Computed values

PET-OMAD-S (machine-learned potential) run on Ru5RhPt2 (11-20) surface (space group P3m1), 6.8 Å thick finished: surface energy = 3.05 J/m2
r²SCAN run on Th2Al2C3 (space group Pnnm), Ba substituting for Th, sublattice concentration 1/8 finished: lattice constant a = 5.459 Å, lattice constant b = 11.74 Å, lattice constant c = 3.534 Å, mean distance from the doped site to its 6 nearest neighbours = 2.866 Å, change in volume per atom = 2.365 %
r²SCAN run on NiSe2, freestanding sheet finished: calculated widest gap near the Fermi level = 0.254 eV, calculated gap between filled and empty levels = 0.254 eV
PBEsol run on Co2ZnGe (space group P4/mmm) (remark: without LO-TO splitting) finished: top optical phonon = 259 cm-1
r2SCAN+D3(BJ) run on In6AlAs6Sb (space group Cm), Si substituting for As (site 2 of 6), sublattice concentration 1/18 (remark: doubtful: it includes the strain energy of another functional's geometry) finished: substitution energy = 1.60 eV
HSE06 run on IrAl3 (space group P63/mmc), Mo substituting for Ir, Mo doping level: 25% finished: density of states within about 0.4 eV of the Fermi level = 0.199 states/eV per atom
r²SCAN run on CaMg4Ag2 (space group P42/mnm), neutral Ca vacancy, 28-atom host supercell finished: density of states within about 0.4 eV of the Fermi level = 0.384 states/eV per atom
HSE12s run on CaPd2Au4 (space group I4/mmm) finished: density of states within about 0.2 eV of the Fermi level = 0.248 states/eV per atom
HSE06 run on Ca3Zn (010) surface (space group Pnma), 9.9 Å thick finished: work function = 2.63 eV
PBEsol run on MgInVCl6 (space group P312) finished: lowest optical phonon at the zone centre (negative if imaginary) = 46.57 cm⁻¹
HSE06 run on BaAg4Sb2 (space group P42/mnm), (100) surface, 8.5 Å film finished: density of states within about 0.2 eV of the Fermi level = 0.207 states/eV per atom
PBE0 run on Zn3Se2Te (space group I-4m2), Bi substituting for Se, sublattice concentration 1/10 (remark: doubtful) finished: calculated widest gap near the Fermi level = 0.989 eV